| formula | space group | system | method | remark | result |
|---|---|---|---|---|---|
| α-cristobalite SiO2(101) with 4.9 single Si-OH groups per nm² | - | reaction O-H* + MgCp2 → O-Mg(C5H5)* + CpH (first ligand exchange), periodic surface cell, 1.63 nm² | rev-vdW-DF2//r2SCAN+rVV10 | not checked against measurements | adsorption energy before reaction (negative if bound) -0.73 eV; reaction energy (from the separated reactants to the separated products) -0.40 eV; reaction energy (from the separated reactants to the separated products, at the best site found) -0.86 eV; reaction energy (from the separated reactants to the adsorbed products, before desorption) -0.98 eV; desorption energy of the gaseous product 0.58 eV |
| pristine Ru(0001) | - | F atom (in F3S; bonded to S; F-S 1.69 Å) of reacted SF4 (split into F3S (on Ru) and F (on Ru)), surface coverage 0.99 nm⁻² | PBEsol ΔSCF on r2SCAN+rVV10 geometries | not checked against measurements; other products may be lower | core-level F 1s binding-energy shift (relative to F bonded to S in gaseous SF4, the mean over its unlike such atoms, after adding the adsorbate-free surface's work function) -4.99 eV |
| amorphous In-Ga-Zn oxide (In:Ga:Zn = 4:1:1) | - | In atom (bonded to 5 O; to 4 O without the defect; 2.75 Å from the defect) at interstitial H (charge +1; as a hydroxyl; nearest metals In at 2.7 Å, In at 2.8 Å, In at 2.9 Å, In at 3.0 Å and In at 3.1 Å) | DFT-r2SCAN | not checked against measurements; a learned potential made the glass; includes a lasting rearrangement of the glass; without the cell's charged background, about 0.2 eV higher per unit of positive charge; with the core hole its sign may differ | initial-state In 1s binding-energy shift (relative to its element's mean in the defect-free film) 0.12 eV; initial-state In 1s binding-energy shift (relative to the same atom without the defect) 0.16 eV |
| InGaZnO4 | P2/m | Hf on In's site next to a vacancy of Ga, Ga and Zn ordered in rows, charge -1, spin 1/2, on the In site with 6 O at a mean 2.19 Å, about C1 symmetry, nucleus: Zn with 4 O at 1.95 to 2.00 Å, 1.96 Å from the atom with the most spin, the lower in isotropic coupling's size of 2 such | DFT-HSE06 | the isotropic part lacks core polarization | principal ⁶⁷Zn hyperfine value (smallest in size) -14.8 MHz; principal ⁶⁷Zn hyperfine value (middle in size) -17.1 MHz; principal ⁶⁷Zn hyperfine value (largest in size) -21.5 MHz |
| hydroxylated monoclinic HfO2(-111), with 2.3 terminal OH and 2.3 bridging OH per nm² | - | band of the rock of CH3 bonded to Si (the highest in wavenumber of 3 such; 3 modes per cell) at the reacting site after the step O-H* + SiMe3Cl → O-SiMe3* + HCl, 1.3 nm² cell | r2SCAN+rVV10 | such values missed their lab check in r2SCAN+rVV10; the product may have lower forms | harmonic wavenumber (intensity-weighted mean) 854 cm-1; harmonic wavenumber with D in place of H 732 cm-1 |
| gaseous IrO2H | - | name: hydridodioxoiridium | PBE0-D3(BJ)//ωB97X-D3(BJ) | not checked against measurements | vertical ionization energy 11.02 eV; adiabatic ionization energy 10.83 eV; vertical electron affinity 1.55 eV; adiabatic electron affinity 1.94 eV; anion vertical detachment energy 2.32 eV |
| bare W(110) | - | HfI4 adsorbed on a full inhibitor layer of butanal (bound by butanal → C4H7O* + ½ H2; 4.0 per nm²), 1.48 nm² cell, gas at 10 Pa | transition-state theory on r2SCAN+rVV10 | not checked against measurements; with estimated vibrations | log10 of the equilibrium fractional coverage by the intact molecule, ignoring reactions (250 °C) -11.1 |
| CCCCC adsorbed on Ru/Si-terminated CsCl-type RuSi(110) | - | - | optB88-vdW//rev-vdW-DF2 | the same calculation in rev-vdW-DF2 missed its lab check | formation energy (against CH4(g) and H2(g)) 10.22 eV |
| alpha-Si3N4 | - | Ir-for-Si substitution (IrSi), substitutional on Wyckoff letter c (multiplicity 6), nitrogen coordination number 4, mean neighbour distance 1.74 Å | r2SCAN with HSE06 band edges | spin-orbit coupling matters here, and is left out; less sure for a partly filled d or f shell; an unsure finite-size correction; the host's gap may be too narrow | transition level above valence band (-3/-4) 5.01 eV; transition level below conduction band (-3/-4) 1.12 eV; transition level above valence band (-4/-5) 5.59 eV; transition level below conduction band (-4/-5) 0.54 eV |
| InH → In + H (gas phase) | - | - | r2SCAN-D4//ωB97X-D3(BJ) | not checked against measurements | bond dissociation energy at 0 K 2.42 eV |
| CoSi2 | Fm-3m, cubic | Ru-for-Co substitution (RuCo) | DFT-r2SCAN | - | Bader charge of Ru -1.60 e; magnetic moment of Ru 0.0 μB; relaxation volume 7.1 Å³; shortest Ru-Si distance 2.41 Å |
| the reaction NH3* + O* → NH2* + OH* on Si-terminated PtSi(011) (axes b < a < c) | - | - | rev-vdW-DF2 | this method missed its lab check; the surface itself rearranges; no saddle, as the path falls straight to the products; the top lies below the separated reactants or products | energy of the proposed path's top above the separately adsorbed reactants -0.31 eV |
| H2(a) → 2 H(a) over Mo(110) predosed with H to 8.0 atoms/nm² | - | cell cross-section 1.12 nm^2 | harmonic transition-state theory on rev-vdW-DF2 | this method missed its lab check on clean surfaces' barriers; it may split as it lands | log10 of the forward rate constant in s⁻¹ (200 °C) 13.0; log10 of the forward rate constant in s⁻¹ (300 °C) 13.1; log10 of the forward rate constant in s⁻¹ (400 °C) 13.1 |
| (2×1) phase of H-covered Si(001) | - | band of the rock of GeH2 bonded to two Si (one mode per cell) at the reacting site before the step H* + H* → H2(g) (with one atom from each of two neighbouring top atoms that aren't dimerised (GeH-H and GeH-H); each site atom also has an outer H), supercell cross-section 2.4 nm² | DFT-PBEsol | less sure, as it couples to atoms that were held | harmonic wavenumber 348 cm-1 |
| a-In–Ga–Zn–O with cation ratio In:Ga:Zn = 1:3:6 | - | O atom (of a hydroxyl; neighbours Zn at 2.04 Å (which has 5 O), Zn at 2.09 Å (4 O), In at 2.15 Å (6 O); H at 1.028 Å; 1.03 Å from the defect) at interstitial H (charge +1; as a hydroxyl; nearest metals Zn at 2.5 Å, Zn at 2.7 Å, In at 2.7 Å, Zn at 2.7 Å and Ga at 2.8 Å), convolved with a 1 eV broadening function, energies calibrated on the observed peak of ZnO | r2SCAN with a full core hole | such values missed their lab check; a learned potential made the glass; includes a lasting rearrangement of the glass | onset of the O K-edge absorption (where the cross-section reaches 0.25 Mb) 533.11 eV; centroid of the O K-edge absorption (over 528 to 548 eV) 539.71 eV; peak energy of the O K-edge absorption (the only peak) 539.5 eV |
| gaseous ZrCl4 | - | name: zirconium tetrachloride | CCSD(T)//ωB97X-D3(BJ) | - | vertical ionization energy 12.01 eV |
| vapor-phase conversion of GaF3 and Al(C2H5)3 into Ga(C2H5)F2 and Al(C2H5)2F by exchange of ligands | - | - | ωB97X-D3(BJ) | - | Ga-C distance (new bond in the first product) 1.94 Å; Ga-C Mayer bond order (new bond in the first product) 1.06; Hirshfeld charge on the Ga in the first product 0.67 e; Al-F distance (new bond in the second product) 1.67 Å; Al-F Mayer bond order (new bond in the second product) 1.06; Hirshfeld charge on the Al in the second product 0.63 e |
| free pair of neutral gallium and gold atoms | - | lowest electronic state found, relative to the separated-atom limit | scalar-relativistic PBE0 | not checked against measurements | interaction energy (0.35 Å apart) 8474.7 eV; interaction energy (0.4 Å apart) 5796.7 eV; interaction energy (0.45 Å apart) 4093.3 eV; interaction energy (0.5 Å apart) 2937.6 eV; interaction energy (0.6 Å apart) 1540.1 eV; interaction energy (0.7 Å apart) 855.3 eV |
| h-BN | P63/mmc | Si on B's site, at the measured lattice, charge +1, atom: N with 2 B at 1.44 Å and 1 Si at 1.66 Å, 1.7 Å from the defect | DFT-r2SCAN | - | Bader charge of N (ground state) -2.25 e; change in the Bader charge of N (from the perfect crystal) -0.03 e |
| aqueous reaction with reactants HF and Si(OH)2(GeH3)2 and products SiF(OH)2(GeH3) and GeH4 | - | 1 mol dm⁻³ in pure water, undissociated forms, no explicit solvent | ωB97M-V/C-PCM//B3LYP-D4 | checked against only a few measurements | Gibbs energy of reaction at 25 °C -146.4 kJ/mol |
| α-quartz GeO2 | P3121 | Hf on Ge's site, in its lowest form at each charge | HSEsol | not checked against measurements | relaxation volume (charge 0) 18.6 Å³; slope of the formation energy with tensile biaxial strain in the (001) plane (charge 0) -64 meV/%; slope of the formation energy with tensile strain under uniaxial stress along [100] (charge 0, minimum over orientations) -39 meV/%; slope of the formation energy with tensile strain under uniaxial stress along [100] (charge 0, maximum over orientations) 10 meV/% |
| elementary step CNH2* → NH2* + C* on NbSi2(10-12) with Si termination | - | - | RPBE//rev-vdW-DF2 | not checked against measurements; the surface itself rearranges | reaction energy (each species adsorbed separately) -0.67 eV |
| amorphous In-Ga oxide (In:Ga = 1:1) | - | O atom (neighbours In at 2.12 Å (which has 5 O), In at 2.19 Å (6 O), In at 2.22 Å (6 O), Ga at 2.22 Å (5 O)), defect-free, quenched sample 2, 1 eV broadening, energy scale calibrated to ZnO's measured peak | r2SCAN with a full core hole | not checked against measurements; a learned potential made the glass | peak cross-section of the O K-edge absorption (1st of 2 peaks) 1.01 Mb; peak cross-section of the O K-edge absorption (2nd of 2 peaks) 0.85 Mb |
| decomposition step of surface-bound cyclic C(CHCH2)CHCHCHCH to cyclic C(CHCH)CHCHCHCH plus adsorbed H on Al/Co-terminated CoAl(110) | - | - | harmonic transition-state theory on rev-vdW-DF2 | this method missed its lab check on barriers | log10 of the forward rate constant in s⁻¹ (200 °C) 11.1; log10 of the forward rate constant in s⁻¹ (300 °C) 11.5; log10 of the forward rate constant in s⁻¹ (400 °C) 11.8; log10 of the backward rate constant in s⁻¹ (300 °C, per site at unit coverages) 8.0 |